Computed values

ReB [I4₁/amd] | TM | calculated VBM–CBM gap 0.00 eV